First-principles data

crystal	space group	case	functional	remark	result
single Cs atom on freestanding 1T-HfSe2 monolayer with two Se vacancies at nearest sites on opposite faces	-	at its adsorption site	r²SCAN+rVV10	this method missed its lab check	distance from the sheet's mid-plane 3.55 Å
Al(dmap)Cl2 adsorbed on Al/Cu-terminated η2-CuAl(001) (axes b < c < a)	-	dmap: 1-dimethylamino-2-propoxide	rev-vdW-DF2	-	change in zero-point vibrational energy (ZPVE) upon adsorption 0.01 eV; net QTAIM charge on the adsorbate -0.73 e; change in work function due to adsorption of one adsorbate per 1.48 nm² -1.24 eV; highest harmonic wavenumber of the adsorbate 3065 cm^-1
GaN	-	tin–nitrogen defect pair (Sn_{Ga}–N_{i}), charge 0, C1 but nearly Cs symmetry, local vibrational mode: the highest of 4	r2SCAN meta-GGA	-	harmonic vibrational frequency 985 cm^-1; harmonic frequency ω with nitrogen-15 substituted for the defect's nitrogen-14 atom 969 cm^-1; harmonic wavenumber ν̃ with one nitrogen-14 atom 1.57 Å from the defect's nitrogen replaced by nitrogen-15 971 cm^-1
gaseous SiH3(dmp)	-	name: (3-dimethylaminopropyl)silane	G0W0@ωB97X-D3(BJ)//ωB97X-D3(BJ)	-	IE of occupied level 13, numbered from the top with degenerate levels merged 16.4 eV; IE of occupied level 14, numbered from the top with degenerate levels merged 17.2 eV; IE of occupied level 15, numbered from the top with degenerate levels merged 19.1 eV
YAG (Y3Al5O12)	Ia-3d	Pd on Y's site, with the pure elements as reservoirs	HSE06 hybrid DFT	a hybrid suits this metal reservoir poorly; not checked against measurements	E_form at the VBM (q = -2) 16.94 eV; E_form at the VBM (q = -3) 22.80 eV
hexagonal BN	-	oxygen–oxygen defect pair (O_{N}–O_{N}), at the measured lattice, charge +1, spin 1/2, about Cs symmetry, nucleus: B with 1 N at 1.46 Å and 2 O at 1.56 Å, with the most spin	HSE06 hybrid DFT	in a test radical the isotropic part was over 25% off the all-electron value	smallest-magnitude principal value of the ¹¹B hyperfine tensor 487 MHz; intermediate-magnitude principal value of the ¹¹B hyperfine tensor 488 MHz; ¹¹B hyperfine tensor eigenvalue of largest magnitude 604 MHz; core-polarization correction to the ¹¹B Fermi-contact hyperfine coupling -39.3 MHz
AlAs (F-43m) with S on 6.25% of the As sites (1.4×10²¹ cm⁻³)	-	periodic array of neutral dopants, at the undoped r2SCAN lattice, no spin-orbit coupling	LAK on r²SCAN geometries	the same calculation in HSE06 missed its lab check	rigid-band electron optical effective mass of the undoped host at equal carrier density 0.461 m₀; unscreened free-carrier plasma energy from rigid filling of the undoped host's conduction bands to the same electron concentration 2.02 eV
aqueous-phase rupture of the Si–O linkage by H2O in titanium silicate modeled as the cluster SiF3-OTi(OH)3	-	associative pathway in pure water, 3 extra explicit H2O	B3LYP-D4/C-PCM	this method missed its lab check; the vibrations don't confirm a saddle; the metal has fewer neighbors than in many solids, so may react far more easily than its film; the metal may hold too few waters; forms with a further bridge, which can be much lower, were left out	free energy difference at 25 °C between the two points that fix the ωB97M-V barrier (upper minus lower) 46.7 kJ/mol
amorphous oxide of Ga and Zn in the atomic ratio 5:1	-	O atom (bonded to 3 Ga at 1.84 to 1.91 Å), pristine, quenched model 8	HSE06 on r²SCAN geometries	such values missed their lab check; a learned potential made the glass	oxygen-17 quadrupolar coupling C_Q 4.48 MHz
wet-etch step in which HCl in water breaks the Ge-Cl bond of Ge(OH)3-Cl	-	with 3 extra water molecules treated explicitly, 1 mol L⁻¹ preassembled etchant, via an associative pathway	r²SCAN-D4/SMD//B3LYP-D4	this method missed its lab check	Gibbs free energy of the reactant complex relative to the separated reactants at 25 °C 11.8 kJ/mol; Gibbs free energy of the intermediate (adduct) relative to the separated reactants at 25 °C 20.2 kJ/mol; Gibbs free energy change from the separated reactants to the product complex at 25 °C 10.8 kJ/mol
bare anatase TiO2(101)	-	Cl atom (bonded to Hf) of intact adsorbed HfCl4, coverage 0.86 per nm²	HSE06 ΔSCF on r²SCAN+rVV10 geometries	its lab check passed, but had no case like this	binding energy Eb of the chlorine 2p3/2 level with respect to the vacuum level of the surface without adsorbates (calibrated to one measured line) 203.48 eV
(0001) surface of β-Si3N4 covered with NH2 (6.0 nm⁻²) and NH (6.0 nm⁻²)	-	reaction N-H* + TiF4 → N-TiF3* + HF (first ligand exchange), cell area 1.50 nm²	rev-vdW-DF2//r²SCAN+rVV10	not checked against measurements	reactant Ead (negative for exothermic adsorption) -1.01 eV; ΔE from infinitely separated reactants to infinitely separated products 0.46 eV; overall reaction energy at the most favourable site found (isolated reactants → isolated products) 0.49 eV; energy change on going from infinitely separated reactants to surface-bound products, before any desorb 0.28 eV; desorption energy of the gas-phase product 0.18 eV
an SnS-type monolayer of PbTe	-	relaxed from a polar start	DFT-LDA	not checked against measurements; it has no polar well	armchair-direction cell parameter 4.513 Å; length of the zigzag lattice vector 4.513 Å; thickness measured from the bottom atomic plane to the top atomic plane 3.29 Å; in-plane polar displacement of the cations along the armchair (AC) direction 0.000 Å
C	Fd-3m	Be on C's site next to Si on C's site, charge -1, spin 1/2, about C3v symmetry, nucleus: C with 4 C at 1.53 to 1.55 Å, 4.95 Å from the atom with the most spin, mean of 3 alike	HSE06 hybrid DFT	-	isotropic ¹³C hyperfine coupling constant 18.4 MHz; axial component b of the carbon-13 hyperfine tensor (A∥ = a + 2b) 1.93 MHz; Voronoi spin population of the atom 0.016 electrons; atomic s spin population ρs (PAW sphere) 0.003 electrons; site-projected net spin of p character (PAW sphere) 0.009 electrons
CH3CHCHC(ads) → CH2CHCHC(ads) + H(ads) on the Pt(111) surface	-	-	harmonic transition-state theory on rev-vdW-DF2	this method missed its lab check on barriers; the barrier may be too low, as DFT didn't follow the whole path	log10 k_fwd (s⁻¹) at 200 °C 6.4; log10 k_fwd (s⁻¹) at 300 °C 7.7; log10 k_fwd (s⁻¹) at 400 °C 8.5; 300 °C reverse rate constant per site at unit coverages, log10(k/s⁻¹) 6.4
HI adsorbed on Si-terminated IrSi(011) (axes b < a < c) precovered with 8.9 I per nm²	-	supercell area of 1.57 nm²	r²SCAN+rVV10//rev-vdW-DF2	the same calculation in rev-vdW-DF2 missed its lab check on clean surfaces	adsorbate binding energy (negative = attractive) -0.35 eV
amorphous oxide of In and Zn in the atomic ratio 1:2	-	O atom (bonded to 1 In and 3 Zn at 1.92 to 2.22 Å), pristine, quenched model 5	HSE06 on r²SCAN geometries	such values missed their lab check; a learned potential made the glass	oxygen-17 quadrupolar coupling C_Q 0.89 MHz
OH/H-terminated Si(100)-(2×1) (one of each per dimer, all OH on the same side of the dimer row)	-	O atom (in COS; bonded to C, and to Si of the surface) of reacted COS (inserted into a surface Si-Si bond), coverage 0.85 × 10¹⁴ cm⁻²	r²SCAN ΔSCF on r²SCAN+rVV10 geometries	not checked against measurements; the surface is metastable, as it has a lower form; other products may be lower	O 1s binding energy shift relative to O bonded to C in gas-phase COS -3.68 eV; ΔBE_initial(O 1s) vs. O bonded to C in COS(g) -1.12 eV; O 1s core-level shift minus its initial-state part, relative to O bonded to C in gas-phase COS -2.56 eV
ZnO	-	silver–nitrogen defect pair (Ag_{Zn}–N_{O}), charge +1, spin 1/2, about Cs symmetry, nucleus: O with 4 Zn at 1.95 to 1.99 Å, 4.78 Å from the atom with the most spin, mean of 2 alike	PBEsol on HSE06 geometries	this charge is never the stable one; the ground state is unsure	isotropic hyperfine interaction with the oxygen-17 nucleus 1.76 MHz; axial component of the ¹⁷O hyperfine tensor, (A∥ − A_iso)/2 0.78 MHz; electric quadrupole interaction constant eQV_zz/h of O-17 -0.81 MHz; Voronoi spin population of the atom -0.005 electrons
Sr- and Ta-codoped o-ZrO2 (Pca2₁), Sr at 6.25% and Ta at 12.5% of the cation sublattice	-	0 GPa, Zr26Ta4Sr2O64 quasirandom supercell, single configuration, single domain, 1-axis on the long axis, 3-axis on the polarization vector as defined from cubic fluorite	HSE06 hybrid DFT	not checked against measurements	elastic stiffness C11 247 GPa; elastic stiffness C22 366 GPa; elastic stiffness C33 371 GPa; elastic stiffness C23 121 GPa; elastic stiffness C13 68 GPa; elastic stiffness C12 96 GPa
SnF4(001) facet	-	reaction Sn* + F* + CF3COOH(g) → Sn(CF3COO)* + HF(g) at a top Sn atom (originally bonded to 6 F), 1.65 nm² supercell	HSE06-D3(BJ)//r²SCAN+rVV10	not checked against measurements	ΔE_uptake of the ligand 0.15 eV
the aqueous cleavage of the Sc-N bond of Sc(OH)F(H2O)-NHSc(OH)2(H2O) (a cluster model of ScN) by H2O2 (keeping its O-O bond)	-	3 further explicit waters, etchant at 1 mol/L, a path on which the metal first binds the new group	r²SCAN-D4/SMD//B3LYP-D4	this method missed its lab check; the change with temperature is unreliable; the metal has fewer neighbors than in many solids, so may react far more easily than its film; the metal may hold too few waters; ωB97M-V's barriers on metals are below measured ones; forms with a further bridge, which can be much lower, were left out	decadic logarithm of the Eyring–Polanyi rate per bond in s⁻¹ at 80 °C with etchant at 1 mol dm⁻³ 6.0
H2* → 2 H* on Si-terminated WSi2(112) (tetragonal phase) at 9.6 N nm⁻² precoverage	-	supercell area of 1.24 nm²	harmonic transition-state theory on r²SCAN+rVV10//rev-vdW-DF2	the same calculation in rev-vdW-DF2 missed its lab check on clean surfaces' barriers; the layer has a lower arrangement that the search missed; the surface itself rearranges; counts from the reactant's rearranged layer; the top may be too high, as its layer is in a higher form than the reactant's; may include a further rebuilding of the surface	log10 of the reactive sticking probability at 300 °C, assuming no blocking by the layer -11.5
a-InGaZnO (In:Ga:Zn = 5:1:3)	-	O atom (bonded to 2 In and 2 Ga; to 1 In and 2 Ga without the defect; 3.65 Å from the defect) at an O vacancy holding two H (charge +2; as one H on metal and a hydroxyl; the missing O was bonded to 2 In and 2 Zn; nearest metals In at 1.9 Å, Zn at 2.1 Å, Zn at 2.2 Å, In at 2.6 Å and Zn at 3.7 Å)	r2SCAN meta-GGA	not checked against measurements; a learned potential made the glass; without the cell's charged background, about 0.2 eV higher per unit of positive charge; with the core hole its sign may differ	initial-state O 1s core-level shift (CLS) from the mean O binding energy in the defect-free film 0.01 eV; initial-state contribution to the O 1s binding energy shift, referenced to the same atom with no defect present 0.28 eV